Formula, Symmetry, Theory, Remark, Result
ordered MgGeP0.5As1.5, C2, DFT-r2SCAN, -, mean nearest-neighbour (NN) distance of arsenic for a coordination number of 4 2.524 Å
Tl6AsPO8, P3, DFT-r2SCAN, doubtful: two programs disagree under PBEsol, mean nearest-neighbour (NN) distance of arsenic for a coordination number of 4 1.698 Å
Al3Zn3SbAs2Se3, Cm, DFT-HSE06, -, mean nearest-neighbour (NN) distance of arsenic for a coordination number of 4 2.448 Å; mean nearest-neighbour (NN) distance of antimony for a coordination number of 4 2.609 Å
AgGeSiAsP2, P1, DFT-PBEsol, -, mean nearest-neighbour (NN) distance of arsenic for a coordination number of 4 2.458 Å